According to r2SCAN+rVV10, a ZnS(110) (F-43m)/HfSe3(001) (P2_1/m) junction has a work of separation of 0.33 J/m², a shortest distance across of 3.07 Å and an interface dipole of 0.73 eV.
According to r2SCAN+rVV10, a Rh(111) coating on In2O3(01−12) (corundum type) (remark: this method failed a lab check: a work of adhesion's change between two substrates) has a work of separation of 2.02 J/m², a work of adhesion (at most twice the metal's surface energy) of 2.02 J/m² and a contact angle of 104 degrees.
According to r2SCAN+rVV10, a Ni2B(101) (I4/mcm)/Ca3AsN(100) (Pnma) junction (remark: this method failed a lab check: work of separation) has a work of separation of 2.09 J/m².
According to r2SCAN+rVV10, Fm-3m Yb(111) on P-3m1 HfS2(0001) (remark: this method failed a lab check: work of separation) has a work of separation of 2.55 J/m².
According to r2SCAN+rVV10, a PtGeSe(010) (Pca2_1)/SrZrO3(100) (Pm-3m) junction has a work of separation of 0.62 J/m², a shortest distance across of 2.97 Å and an interface dipole of 0.09 eV.
In the lab, Bi on C (graphite) shows a work of adhesion of 0.095 J/m² (liquid metal, contact angle). At the r2SCAN+rVV10 level, Bi(0001) on C(110) (diamond structure) (remark: this method failed its lab check) shows a work of separation of 1.86 J/m², a work of adhesion (at most twice the metal's surface energy) of 0.62 J/m² and a contact angle of 0 degrees.
According to r2SCAN+rVV10, a WN(10-12) (P-6m2)/BaTiO3(100) (P4mm) junction (remark: this method failed a lab check: work of separation) has a work of separation of 2.99 J/m².
According to r2SCAN+rVV10, an InPO4(011) (Cmcm)/Fe2O3(01-12) (R-3c) junction has a work of separation of 1.12 J/m², a shortest distance across of 1.96 Å and an interface dipole of 0.86 eV.
At the r2SCAN+rVV10 level, P6/mmm YSi2(11-20) on I4/m Ga2Te5(100) (remark: this method failed a lab check: work of separation) shows a work of separation of 0.55 J/m².
At the r2SCAN+rVV10 level, a ZrSe2(0001) (P-3m1)/MgAl2Se4(0001) (R-3m) junction shows a work of separation of 0.27 J/m², a shortest distance across of 3.87 Å and an interface dipole of 0.20 eV.
According to r2SCAN+rVV10, I4/mcm Mo5Si3(101) on P-31m Ta2N(10-10) has a work of separation of 4.89 J/m², a shortest distance across of 2.09 Å and a contact potential of -0.02 eV.
According to r2SCAN+rVV10, a LaPd3(111) (Pm-3m)/Zr2Ni(110) (I4/mcm) junction has a work of separation of 3.11 J/m², a shortest distance across of 2.73 Å and a contact potential of 0.22 eV.